Simulation summary

compound & symmetry & functional & remark & result \\
\hline
monoclinic Ge$_{8}$Si$_{7}$Sn & No. 8 & LDA & doubtful & effective mass of electrons 0.28 m_e \\
monoclinic LaP$_{4}$Sr$_{2}$Ta & No. 12 & PBE & - & mass per unit volume 5.242 g/cm^3; mean nearest-neighbour (NN) spacing 2.746 Å; a 14.06 Å; lattice parameter b 4.005 Å; cell parameter along the c axis 7.082 Å; angle between the a and c axes of the conventional cell 100.5 deg \\